Computed values

According to r2SCAN+rVV10, O<sub>2</sub> on unpassivated, bare Ta(110) (coverage 0.81 per nm², reacted: split into 2 × O (on Ta), 1 O-O bond opened) has a closest bonding distance of adsorbate O to surface Ta of 2.02 Å.